Calculated properties

formula & symmetry & case & theory & result \\
\hline
indium(I) bromide & Fm$\bar{3}$m, cubic & - & r²SCAN & magnetization M 0.00 Bohr magnetons per atom \\
Ta6Nb4W2Au3 & Cmmm & (010) surface & r²SCAN & specific surface energy 2.46 J/m^2 \\